{"formula": "ordered GeSe0.5S1.5", "sg": "Pmc2_1, orthorhombic", "xc": "DFT-PBEsol", "electronic density of states near the Fermi level (within about 0.4 eV) [states/eV per atom]": 0.114}